Simulation summary

Compound	Case	Method	Remark	E_bind of Br (isolated-atom reference, positive = stable against loss of the atom), same charge 0 with and without the atom [eV]
Si dangling bond with three N back-bonds plus an added Br atom near the interface between SiO2 and Si3N4	z = 6.8 Å into amorphous Si3N4, with z = 0 at interface 1	HISS	one site in one model; a nearby site is lower; a lower state of another sort isn't counted; the site was built around H, so may be tight; a lower structure may be missing; not checked against measurements	2.69